[ωB97M-V//ωB97X-D3(BJ)] the gas-phase dissociative electron attachment e⁻ + AlH2Me → AlHMe + H⁻ (remark: not checked against measurements): minimum energy thermochemically required for the reaction at 0 K = 2.91 eV